DFT results

Calculations on the (001) surface of Au5Ag2 (space group C2/c) (11.2 Å film) with rev-vdW-DF2 yield a density of states within about 0.2 eV of the Fermi energy of 0.290 states/eV per atom.
Calculations on a nanosheet of WReS₃Se (space group #8) (3 monolayers) with HSE06+D3(BJ) (remark: doubtful) yield a workfunction of 4.1 eV.
With SG4, we obtain for a (101̄0) slab of Y₃RhGa₃Sn₂ (ca. 12 Å thick, in the ordered crystal's own setting, outermost Sn sites occupied by Pb) a workfunction of 3.3 eV.
Calculations on a neutral La vacancy (8-fold site) in La8AgGa2 (space group P-1) (33-atom cell) with HSE06 yield a density of states within about 0.4 eV of the Fermi energy of 0.867 states/eV per atom.